With MACE-MPA-0 (machine-learned potential), we obtain for Ba2FeAg (R3m) a compression modulus of 13 GPa.